DFT results

## Zn2NiSbO6 (P21/m)
r2SCAN+U results
logarithmic volume derivative of the magnetic moment: 2.22
B: 175 GPa

## intermetallic YbRe2 (P63/mmc, hexagonal)
DFT (r2SCAN) results
atomic volume: 18 Å3/atom